Compound	Theory	Result
GaAs/Al₀.₉₃₇₅Ga₀.₀₆₂₅As₀.₂₅P₀.₇₅, strained to GaAs (001)	HSE06+SOC	electron barrier from the first layer into the second -0.212 eV; hole barrier from the first layer into the second 0.771 eV; calculated first layer's gap 1.30 eV; calculated second layer's gap 1.86 eV
MgSe/ZnₓCd₁₋ₓSe (x = 0.4375), strained to GaSb (001)	HSE06+SOC	electron barrier from the first layer into the second -1.05 eV; hole barrier from the first layer into the second -0.808 eV; calculated first layer's gap 3.36 eV; calculated second layer's gap 1.51 eV
R-3c AlF3(10-14) on F-43m InP(110)	r2SCAN+rVV10 with HSE06 band edges	valence offset (film less substrate) -6.60 eV; conduction offset (film less substrate) 2.77 eV
Gd₃NbO₇(111) (Cmcm)/CuAlS₂(101) (I-42d) interface	r2SCAN+rVV10	work of separation 1.87 J/m²; shortest distance across 1.73 Å